Simulation summary

Ta2W4Ru [R-3m] by DFT (r2SCAN) -> theoretical band-gap energy 0.00 eV